Simulation summary

## pyrite-type CdS2, uniaxially strained by +3% along [111], zero transverse strain
DFT (PBEsol) results
min. optical phonon freq. at Γ (imag. as negative): 50.40 1/cm

## anatase (TiO2), [100]–[001] shear strain: +1.5%
DFT (PBEsol) results
min. optical phonon freq. at Γ (imag. as negative): 140.3 1/cm
mean electronic dielectric constant ε∞: 6.716
polarization-averaged long-wavelength refractive index: 2.591
expt.: unstrained TiO2 (anatase, I41/amd): electronic permittivity = 6.25 (at 600 nm), refractive index = 2.45